Simulation summary

Mg8Zn2S8TeSe (Cm)
functional: HSE06
remark: doubtful: it includes the strain energy of another functional's geometry
mixing energy relative to Mg4ZnS4Se and Mg4ZnS4Te in the R3m structure: 0.412 meV atom⁻¹